According to r2SCAN+rVV10, ScTeI$_{7}$ [R-3] has a calculated VBM–CBM gap of 1.80 eV.
At the r2SCAN+U level, CaNiScO$_{4}$ [P2$_{1}$/c] shows a calculated VBM–CBM gap of 0.88 eV.
According to r2SCAN, Mn3Al9Si [P63/mmc] has a calculated VBM–CBM gap of 0.00 eV.
At the r2SCAN+U level, SrCuO$_{2}$ [P6/mmm] shows a calculated VBM–CBM gap of 0.56 eV. In experiments on SrCuO2 (phase not stated), the optical gap is 1.8 eV.